Calculated properties

PBEsol ΔSCF on r²SCAN+rVV10 geometries gives a surface Zr atom (bonded to 6 O, and to Cl of the adsorbate; 1.6 Å below the adsorbate-free surface's top heavy atom) beside the adsorbed product of the step O-H* + SiH2Cl2 → O-SiH2Cl* + HCl on hydroxylated m-ZrO₂(1̄11) slab with 4.5 bridge-bonded OH per nm² of surface (0.75 nm⁻² coverage) (remark: its lab check passed, but had no case like this; its calibration, in a metal, may not carry over; the product may have lower forms; less sure for a transition metal in a compound) an E_B(Zr 3d5/2) (adsorbate-free surface E_vac = 0, calibrated to one experimental line) of 185.80 eV.

PBEsol ΔSCF on r²SCAN+rVV10 geometries gives a Zr atom (in C8H25N4Zr; bonded to 4 N, and to O of the surface) of reacted Zr(NMe2)4 (turned into C8H25N4Zr (with H from the slab, on O)) on β-Si3N4(0001) with 6.0 OH and 6.0 NH per nm² (coverage 0.67 per nm²) (remark: its lab check passed, but had no case like this; the surface is metastable, as it has a lower form; its calibration, in a metal, may not carry over; other products may be lower; less sure for a transition metal in a compound) an E_B(Zr 3d5/2) (adsorbate-free surface E_vac = 0, calibrated to one experimental line) of 185.99 eV.

PBEsol ΔSCF on r²SCAN+rVV10 geometries gives a Zr atom (in C9H24N3O3Zr; bonded to 3 N, and to 2 O of the surface) of the adsorbed product of the step O-Zr(NEtMe)3* + O3 → O-Zr(NEtMe)2(NMeCHMe-OOOH)* (earlier: Zr(NEtMe)4 binds at O-H and loses NEtMe as HNEtMe) on α-cristobalite SiO2(101) with 4.9 single silanols per nm² (coverage 0.61 per nm²) (remark: its lab check passed, but had no case like this; its calibration, in a metal, may not carry over; the product may have lower forms; less sure for a transition metal in a compound) an E_B(Zr 3d5/2) (adsorbate-free surface E_vac = 0, calibrated to one experimental line) of 185.67 eV.

RPBE ΔSCF on r²SCAN+rVV10 geometries gives a Zr atom (in C6H18N3Zr; bonded to 3 N, and to N of the surface) of the adsorbed product of the step Zr(NMe2)4 → Zr(NMe2)3* + NMe2* on clean TiN(100) surface (0.86 nm⁻² coverage) (remark: its lab check passed, but had no case like this; the program warned about the relaxation's electronic state; its calibration, in a metal, may not carry over; the product may have lower forms; less sure for a transition metal in a compound) a BE(Zr 3d5/2) relative to the Fermi edge with single-line experimental calibration of 179.95 eV.

HSE06 ΔSCF on r²SCAN+rVV10 geometries predicts that a Zr atom (in C4H13N2OZr; bonded to O and 2 N, and to 2 O of the surface) of the adsorbed product of the step O-Zr(NMe2)3* + H2O → O-Zr(NMe2)2(OH)* + HNMe2 (earlier: Zr(NMe2)4 binds at O-H and loses NMe2 as HNMe2) on HfO₂(1̄11) (monoclinic, hydroxylated, 2.3 terminal OH nm⁻² + 2.3 bridging OH nm⁻²) (0.76 nm⁻² coverage) (remark: its lab check passed, but had no case like this; its calibration, in a metal, may not carry over; the product may have lower forms; less sure for a transition metal in a compound) has an E_B(Zr 3d5/2) (adsorbate-free surface E_vac = 0, calibrated to one experimental line) of 186.20 eV.

r²SCAN ΔSCF on r²SCAN+rVV10 geometries gives a Zr atom (bonded to 4 Cl, and to 2 N of the surface) of intact adsorbed ZrCl4 on clean GaN(101̄0) surface (1.01 nm⁻² coverage) (remark: its lab check passed, but had no case like this; its calibration, in a metal, may not carry over; less sure, as electrons probably drifted into a level that the hole pulls down; less sure for a transition metal in a compound) an E_B(Zr 3d5/2) (adsorbate-free surface E_vac = 0, calibrated to one experimental line) of 187.17 eV.

RPBE ΔSCF on r²SCAN+rVV10 geometries predicts that a Zr atom (bonded to 3 N and 5 C, and to Si and Ni of the surface) of intact adsorbed ZrCp(NMe2)3 on NiSi(010) (clean surface, Pnma indexing, b = shortest axis) (0.44 nm⁻² coverage) (remark: its lab check passed, but had no case like this; the thin slab distorts; the surface is metastable, as it has a lower form; partly dissociated, with a bond stretched by over 18%; its calibration, in a metal, may not carry over; less sure for a transition metal in a compound) has a BE(Zr 3d5/2) relative to the Fermi edge with single-line experimental calibration of 180.72 eV.